DFT (PBEsol) gives monoclinic Sn2Cd2GeO8 (C2/m, no. 12) a ΔH_f of -1.46 eV per atom.

DFT-LDA predicts that alpha-tin (Fd-3m, no. 227) (at 3 gigapascals) has a density of states N(E) averaged over approximately E_F ± 0.2 eV of 0.074 states/eV per atom.

DFT (PBEsol) gives MgCdSn2O6 (R3) (at 5 GPa) a unit-cell parameter a of 5.358 angstrom, a c lattice constant of 14.16 angstrom, a D_calc of 6.652 g/cm^3, an avg. NN distance r_NN of 2.053 angstrom, a shortest center-to-vertex distance in the O coordination polyhedron of 2.032 angstrom and a distance from O to its farthest first-shell neighbor of 2.178 angstrom.

DFT-LDA gives trigonal Zn3S2Te (P3m1, no. 156) an elastic constant C33 of 135.9 GPa and an elastic constant C44 of 26.63 GPa.

SevenNet-l3i5 (machine-learned potential) gives rhombohedral AlIn3O6 (R3, no. 146) (-0.8% strain applied along the [0001] axis) an E_strain of 0.432 meV per atom and a uniaxial stress (+ tensile, − compressive) of -1.450 GPa.

DFT (PBE) predicts that orthorhombic Al8Co3Ir5 (Amm2, no. 38) (+2% biaxial (100) strain at constant perpendicular cell length) has a calculated E_gap of 0.00 eV.

DFT (PBEsol) gives hcp calcium (P63/mmc, no. 194) a calculated E_gap of 0.00 eV. When Ca (fcc, Fm-3m) is measured, the band gap is 0 eV (a metal, no gap).

HSE06@PBE predicts that an atomically thin sheet of ZrHf2S2Se4 (under an in-plane biaxial strain of +2%) has a calculated E_gap of 1.78 eV.

DFT (PBEsol) gives MnSnSe3 (R3) (no spin) a calculated E_gap of 0.00 eV.

SevenNet-l3i5 (machine-learned potential) gives orthorhombic titanium orthosilicate (TiSiO4) (Cmmm, no. 65) a bulk modulus K of 222 GPa.

PET-OMat-S (machine-learned potential) gives trigonal Bi2SbS3 (P-3m1, no. 164) (remark: without LO-TO splitting) a maximum zone-center phonon frequency (no LO-TO splitting) of 209 cm-1.

DFT-LDA predicts that trigonal V2SeTe3 (P3m1, no. 156) has a total magnetic moment per atom of 0.28 Bohr magnetons per atom.

DFT (PBEsol) predicts that Cd7ZnS8 (P3m1) (+1.6% biaxial strain in the (11-20) plane, other dimensions held) has an avg. NN distance r_NN of 2.504 angstrom, a shortest center-to-vertex distance in the S coordination polyhedron of 2.347 angstrom and a distance from S to its farthest first-shell neighbor of 2.555 angstrom.

GW (G0W0@LDA) gives hexagonal Sr2KAsI2 (P-6m2, no. 187) a calculated E_gap of 1.59 eV.

DFT (PBEsol) gives orthorhombic NbTa2Ge6 (C222, no. 21) (+3% biaxial (010) strain at constant perpendicular cell length) a density of states N(E) averaged over approximately E_F ± 0.2 eV of 0.412 states/eV per atom, an E_strain of 34.75 meV per atom and a mean biaxial stress (tension positive) of 11.11 GPa.

TPSS predicts that monoclinic MoWP2As2 (Cm, no. 8) has a calculated E_gap of 0.00 eV.